Computed values

| Formula | Space group | Case | Theory | Remark | Surface energy per unit area [J/m²] |
|---|---|---|---|---|---|
| pyrite PdSe2(010) surface | - | 6.0 Å film | HSE06 | doubtful: it includes the strain energy of another functional's geometry | -0.11 |
| CoPt3Ni2 | Cmmm | (010) surface, 5.7 Å film | GAM | doubtful: it includes the strain energy of another functional's geometry | 1.98 |
| orthorhombic Sr2HgAsSb(100) surface | #36 | 6.9 Å film | MACE-MPA-0 (machine-learned potential) | - | 0.57 |
| YSeF | P63/mmc | (10-10) surface, 10.5 Å film | HISS+SOC | doubtful: it includes the strain energy of another functional's geometry | 0.95 |
| tetragonal Ti2Au(001) surface | #139 | 11.1 Å film | EAM (force field) | - | 1.41 |
| orthorhombic V2WSi6(001) surface | #21 | 6.4 Å film | HSE06 | doubtful: it includes the strain energy of another functional's geometry | 2.40 |
| CoAu3Cu2Sn6 | C2/m | (100) surface, 6.5 Å film | r2SCAN | - | 0.89 |
| hexagonal Ta3Te4(0001) surface | #176 | 3.6 Å film | HSE06 | doubtful: it includes the strain energy of another functional's geometry | 0.45 |
| Sr3Pd2Sn3 | C2/m | (010) surface, 7.0 Å film | HSE12s | doubtful: it includes the strain energy of another functional's geometry | 1.02 |
| SrSn2Te3 | Immm | (100) surface, 9.1 Å film | LDA | doubtful: it includes the strain energy of another functional's geometry | 0.44 |
| hexagonal ScCuGe(10-10) surface | #189 | 5.6 Å film | vdW-DF | doubtful: it includes the strain energy of another functional's geometry | 1.64 |
| hexagonal ZrAuCu(11-20) surface | #187 | 11.2 Å film | HISS | doubtful: it includes the strain energy of another functional's geometry | 1.98 |
| HfIr5Al4 | P4/mmm | (110) surface, 6.3 Å film | HSE06 | doubtful: it includes the strain energy of another functional's geometry | 2.52 |
| orthorhombic Au6Sn3Bi(010) surface | #36 | 10.8 Å film | LDA | doubtful: it includes the strain energy of another functional's geometry | 0.85 |
| trigonal Li2ZrF6(11-20) surface | #162 | 5.0 Å film | r2SCAN | - | 0.52 |
| hexagonal CeSn(10-10) surface | #194 | 15.1 Å film | r2SCAN | - | 0.77 |